DFT results

Compound	Case	Theory	Remark	Result
the gas-phase oxidative addition RhCl3 + PH3 → RhH(PH2)Cl3	-	ωB97X-D3(BJ)	a ground state's spin is unsure	Rh partial charge in the first reactant (Hirshfeld scheme) 0.47 e
oxidative addition of CH₄ to Rh(C₂H₄)₂(acac) in the gas phase, giving RhH(C₂H₄)₂(acac)(CH₃)	acac: acetylacetonate	ωB97X-D3(BJ)	-	Rh partial charge in the first reactant (Hirshfeld scheme) 0.36 e; d(C–H) of the reacting bond in the second reactant 1.10 Å; BO_Mayer(C–H) of the reacting bond in reactant 2 1.00; net atomic charge of C in the second reactant from Hirshfeld analysis -0.17 e
gas-phase oxidative addition Rh(C2H4)Cp + Cl2 → Rh(C2H4)CpCl2	-	ωB97X-D3(BJ)	-	Rh partial charge in the first reactant (Hirshfeld scheme) 0.31 e; second-reactant Cl-Cl bond length for the bond that reacts 1.98 Å; MBO of the reacting Cl–Cl bond in reactant 2 1.10; q(Cl) (Hirshfeld, reacting atom of reactant 2) 0 e